First-principles data

With PET-OMAD-S (machine-learned potential), we obtain for a neutral missing Pt atom (site 2 of 5) in Mg3Pt12Ag in #123 (32-atom supercell, referenced to the pure elements) a formation energy of 1.43 eV.

With DFT-PBEsol, we obtain for a neutral Nb vacancy in a sheet of TaNbAgS4 (28-atom cell, from the pure elements) a formation energy of 5.16 eV.

Calculations on a neutral Cu antisite on the La site in CaLa2Cu2Al7 in #12 (36-atom supercell, referenced to the pure elements) with DFT-PBEsol yield a formation energy of 2.18 eV.

Calculations on a neutral missing Ba atom (next to 3 Rh) in Ba8Rh3Ag in #166 (24-atom supercell, referenced to the pure elements) with BEEF-vdW (remark: doubtful: it includes the strain energy of another functional's geometry) yield a formation energy of 2.62 eV.